With r2SCAN+rVV10 on rescaled rev-vdW-DF2 geometries, we obtain for the Al/Ru-terminated RuAl(110) surface covered by a layer of O atoms (10.5 O atoms per nm²) (remark: the same calculation in rev-vdW-DF2 missed its lab check on pure metals; the slab may have a lower magnetic state) an average adsorption energy per O atom relative to H$_2$O(g) − H$_2$(g), negative if exothermic of -0.79 eV.
Calculations on a layer of atomic O on the Si-terminated hexagonal MoSi2(10-11) surface (5.6 O atoms/nm²) with BEEF-vdW on rescaled rev-vdW-DF2 geometries (remark: the same calculation in rev-vdW-DF2 missed its lab check on pure metals) yield an average adsorption energy per O atom relative to H$_2$O(g) − H$_2$(g), negative if exothermic of -1.11 eV.